beryllium mercury zinc selenide (BeHgZn3Se5) (space group C2) (ordered, space group Imm2, 20% unlike pairs) was studied in PET-OMat-S (machine-learned potential), where its energy measured from that of the Imm2 ordering with an unlike-pair fraction of 40% equals -1.581 meV atom⁻¹.